Computed values

Formula & Space group & Method & Result \\
\hline
Cu2HgGeTeSe3 & Cm & HSE & calculated Eg^dir 0.46 eV; calculated band gap including spin-orbit coupling 0.34 eV; calculated minimum direct band gap with spin-orbit coupling 0.34 eV \\
hydrazine borane (BN₂H₇) & - & r²SCAN+rVV10 & calculated Eg^dir 6.18 eV \\